Calculated properties

According to LAK with a full core hole on r2SCAN geometries, an O atom (neighbours Ga at 1.84 Å (which has 4 O), Zn at 1.95 Å (4 O), Ga at 1.96 Å (5 O); 2.96 Å from the defect) at an O vacancy (charge 0; the missing O was bonded to 1 In, 1 Ga and 2 Zn; nearest metals In at 1.4 Å, Zn at 1.8 Å, Zn at 2.6 Å, Ga at 3.0 Å and Ga at 3.6 Å) in a-In–Ga–Zn–O with cation ratio In:Ga:Zn = 3:1:2 (1 eV line broadening, absolute energy scale set by the measured peak of ZnO) (remark: such values missed their lab check; a learned potential made the glass) has a leading-edge position of the O K-edge XAS at σ_abs = 0.25 Mb of 532.20 eV, a center of mass of the O K-edge XAS spectrum between 528 and 548 eV of 538.58 eV, an E_peak (O K-edge XAS, peak 1 of 2) of 534.7 eV and a photon energy of O K-edge absorption peak 2 of 2 of 537.7 eV.
At the LAK with a full core hole on r2SCAN geometries level, an O atom (neighbours Zn at 2.06 Å (which has 5 O), In at 2.10 Å (6 O), Zn at 2.12 Å (5 O), In at 2.21 Å (6 O)) in non-crystalline InGaZnO4 formed by cooling at 270 kelvin per picosecond (quenched structure 6, no defects, broadening of 1 eV, energy axis shifted so the ZnO peak matches experiment) (remark: such values missed their lab check; a learned potential made the glass) shows a leading-edge position of the O K-edge XAS at σ_abs = 0.25 Mb of 531.08 eV, a center of mass of the O K-edge XAS spectrum between 528 and 548 eV of 538.57 eV, an E_peak (O K-edge XAS, peak 1 of 3) of 532.6 eV, a photon energy of O K-edge absorption peak 2 of 3 of 540.1 eV and an O K-edge XAS peak energy E_peak (3rd of 3) of 545.3 eV.
According to r2SCAN with half a core hole, an O atom (neighbours Ga at 1.85 Å (which has 4 O), Ga at 1.88 Å (4 O), Ga at 1.89 Å (5 O); 3.83 Å from the defect) at an O vacancy (charge +2; the missing O was bonded to 1 In and 2 Ga; nearest metals Ga at 2.1 Å, In at 2.1 Å, Ga at 2.6 Å, Ga at 3.0 Å and In at 3.5 Å) in a-In–Ga–Zn–O with cation ratio In:Ga:Zn = 1:4:1 (1 eV line broadening, absolute energy scale set by the measured peak of ZnO) (remark: such values missed their lab check; a learned potential made the glass) has a leading-edge position of the O K-edge XAS at σ_abs = 0.25 Mb of 533.13 eV, a center of mass of the O K-edge XAS spectrum between 528 and 548 eV of 539.57 eV, an E_peak (O K-edge XAS, peak 1 of 3) of 535.7 eV, a photon energy of O K-edge absorption peak 2 of 3 of 539.1 eV and an O K-edge XAS peak energy E_peak (3rd of 3) of 543.9 eV.
At the LAK with a full core hole on r2SCAN geometries level, an O atom (of a hydroxyl; neighbours In at 2.16 Å (which has 5 O), In at 2.24 Å (6 O), In at 2.30 Å (6 O); H at 1.020 Å; 1.02 Å from the defect) at interstitial H (charge +1; as a hydroxyl; nearest metals In at 2.3 Å, In at 2.6 Å, In at 2.7 Å, In at 2.7 Å and Ga at 3.0 Å) in a-In–Ga–Zn–O with cation ratio In:Ga:Zn = 2:2:1 (1 eV line broadening, absolute energy scale set by the measured peak of ZnO) (remark: such values missed their lab check; a learned potential made the glass; includes a lasting rearrangement of the glass) shows a leading-edge position of the O K-edge XAS at σ_abs = 0.25 Mb of 533.14 eV, a center of mass of the O K-edge XAS spectrum between 528 and 548 eV of 539.40 eV, an E_peak (O K-edge XAS, peak 1 of 3) of 534.7 eV, a photon energy of O K-edge absorption peak 2 of 3 of 539.9 eV and an O K-edge XAS peak energy E_peak (3rd of 3) of 545.5 eV.
At the r2SCAN with half a core hole level, an O atom (neighbours Ga at 1.83 Å (which has 4 O), Ga at 2.07 Å (5 O), In at 2.26 Å (6 O), In at 2.45 Å (6 O)) in a-In–Ga–Zn–O with cation ratio In:Ga:Zn = 4:1:1 (quenched structure 6, no defects, broadening of 1 eV, energy axis shifted so the ZnO peak matches experiment) (remark: such values missed their lab check; a learned potential made the glass) shows a leading-edge position of the O K-edge XAS at σ_abs = 0.25 Mb of 532.24 eV, a center of mass of the O K-edge XAS spectrum between 528 and 548 eV of 538.67 eV, an E_peak (O K-edge XAS, peak 1 of 3) of 535.2 eV, a photon energy of O K-edge absorption peak 2 of 3 of 538.9 eV and an O K-edge XAS peak energy E_peak (3rd of 3) of 541.3 eV.
At the r2SCAN with half a core hole level, an O atom (neighbours In at 2.05 Å (which has 6 O), In at 2.08 Å (6 O), In at 2.10 Å (6 O)) in amorphous In-Ga oxide (In:Ga = 2:1) (defect-free, quenched sample 2, 1 eV broadening, energy scale calibrated to ZnO's measured peak) (remark: such values missed their lab check; a learned potential made the glass) shows a leading-edge position of the O K-edge XAS at σ_abs = 0.25 Mb of 531.15 eV, a center of mass of the O K-edge XAS spectrum between 528 and 548 eV of 538.69 eV, an E_peak (O K-edge XAS, peak 1 of 3) of 532.7 eV, a photon energy of O K-edge absorption peak 2 of 3 of 536.2 eV and an O K-edge XAS peak energy E_peak (3rd of 3) of 538.2 eV.
According to r2SCAN with a full core hole, an O atom (neighbours Zn at 1.86 Å (which has 4 O), In at 2.03 Å (5 O), In at 2.12 Å (5 O); 2.11 Å from the defect) at an O vacancy (charge +2; the missing O was bonded to 3 In; nearest metals In at 2.1 Å, In at 2.1 Å, In at 2.7 Å, Zn at 3.0 Å and In at 3.8 Å) in amorphous In-Zn-O with In:Zn = 5:1 (1 eV line broadening, absolute energy scale set by the measured peak of ZnO) (remark: such values missed their lab check; a learned potential made the glass) has a leading-edge position of the O K-edge XAS at σ_abs = 0.25 Mb of 531.68 eV, a center of mass of the O K-edge XAS spectrum between 528 and 548 eV of 538.54 eV, an E_peak (O K-edge XAS, peak 1 of 2) of 534.3 eV and a photon energy of O K-edge absorption peak 2 of 2 of 538.1 eV.
At the r2SCAN with half a core hole level, an O atom (neighbours Zn at 1.96 Å (which has 3 O), Zn at 2.00 Å (4 O), In at 2.16 Å (5 O), In at 2.20 Å (4 O); 2.58 Å from the defect) at an O vacancy (charge 0; the missing O was bonded to 2 In and 1 Zn; nearest metals In at 1.8 Å, Zn at 2.0 Å, In at 2.1 Å, In at 3.5 Å and Ga at 3.5 Å) in a-In–Ga–Zn–O with cation ratio In:Ga:Zn = 4:2:3 (1 eV line broadening, absolute energy scale set by the measured peak of ZnO) (remark: such values missed their lab check; a learned potential made the glass) shows a leading-edge position of the O K-edge XAS at σ_abs = 0.25 Mb of 531.40 eV, a center of mass of the O K-edge XAS spectrum between 528 and 548 eV of 538.57 eV, an E_peak (O K-edge XAS, peak 1 of 3) of 533.2 eV, a photon energy of O K-edge absorption peak 2 of 3 of 537.0 eV and an O K-edge XAS peak energy E_peak (3rd of 3) of 546.5 eV.